First-principles data

Task: estimate the RPA@PBEsol result for AlCo$_2$Zr (space group Fm-3m) (remark: doubtful: it includes the strain energy of another functional's geometry).
Answer: ΔE$_f$ -0.46 eV/atom

Q: What does SCAN give for AlIn$_3$NAs$_3$ (space group P3m1) (remark: doubtful: it includes the strain energy of another functional's geometry)?
A: The ΔE$_f$ is -0.17 eV/atom.

Task: estimate the WC result for YHfPt6 (space group P4/mmm) (remark: doubtful: it includes the strain energy of another functional's geometry).
Answer: ΔE$_f$ -1.09 eV/atom

Task: estimate the LDA result for VZr$_2$HfS$_8$ (space group C222) (remark: doubtful: it includes the strain energy of another functional's geometry).
Answer: ΔE$_f$ -1.35 eV/atom

Task: estimate the HSE06 result for NbPSe (space group P4/nmm).
Answer: ΔE$_f$ -0.70 eV/atom

Task: estimate the r²SCAN+D3(BJ) result for C$_{16}$H$_{28}$N$_2$O$_2$Hg (space group C2).
Answer: ΔE$_f$ -0.20 eV/atom

Q: What does r²SCAN+rVV10 give for Co$_2$Ge (space group P-62m)?
A: The ΔE$_f$ is 0.03 eV/atom.

Task: estimate the OFR2 result for ordered Ta$_{0.8}$Nb$_{0.2}$C (space group I4/m) (remark: doubtful: it includes the strain energy of another functional's geometry).
Answer: ΔE$_f$ -0.71 eV/atom